Q: What does LDA give for Ni6GeSi [P4/mmm] (-1% biaxial strain in the (001) plane) (remark: doubtful: the average over energy may be far from the value at the Fermi level itself, and can even change the other way)?
A: The density of electronic states g(E) within roughly 0.2 eV on either side of the Fermi level is 0.457 states/eV per atom.

Task: estimate the AM05 result for Au2BiScO4 [P-3m1] (-0.75% biaxial strain in the (0001) plane).
Answer: mean atomic volume 15.8 A^3/atom

Task: estimate the PBEsol result for Pb2SSe [R-3m].
Answer: mean atomic volume 26.9 A^3/atom

Task: estimate the PBEsol result for ZrW2MoN4 [P2/m].
Answer: smallest first-neighbour distance of zirconium 2.253 angstrom and maximum first-shell Zr–neighbour separation r_max 2.255 angstrom

Q: What does PBEsol give for TiGeO4 [Cmmm] (on the lattice of SnGeO4)?
A: The bulk elastic modulus is 158 GPa.

Q: What does PBE give for Cs2Au2I3Cl3 [Fmm2]?
A: The maximum first-shell Au–neighbour separation r_max is 2.684 angstrom.

Task: estimate the PBEsol result for beta-tin-type InSb [I-4m2] (-0.8% biaxial strain in the (001) plane).
Answer: a-axis lattice constant 5.763 angstrom, c lattice constant 3.173 angstrom, density 7.455 g/cm³, nearest-neighbor distance averaged over all atoms 2.989 angstrom, smallest first-neighbour distance of indium 2.989 angstrom and maximum first-shell In–neighbour separation r_max 3.173 angstrom
When unstrained InSb (cubic, F-43m) is measured, the density is 5.789 g/cm³ (single crystal, 298 K).

Q: What does PBE give for BiAlO3 [P4mm] (remark: doubtful: it includes the strain energy of another functional's geometry)?
A: The E_form is -2.05 eV/atom.